Calculated properties

Task: estimate the DFT-r2SCAN result for LiBeP [P4/nmm].
Answer: conduction-band density-of-states effective mass 0.43 m₀, effective density of states in the conduction band at 300 K 7.2e+18 per cm³, energy separation to the next conduction band 1.18 eV, hole effective mass 0.39 m₀, hole density-of-states effective mass 2.2 m₀ and VB effective density of states at 300 K 8e+19 per cm³